Simulation summary

BaCa3MgTe5 in Cm
functional: DFT (PBEsol)
remark: doubtful
effective mass of electrons: 0.35 m_0

MgZn2O3 in I-4m2
functional: DFT (PBEsol)
lowest optical phonon frequency at Γ (imaginary shown as negative): 117.0 cm-1

BeS in R-3m
functional: mBJ
calculated E_g: 4.41 eV
measured: BeS (F-43m): band gap 5.5 eV

TiZr2Si2 in P4/mbm
functional: SOGGA11
enthalpy of formation: -0.83 eV per atom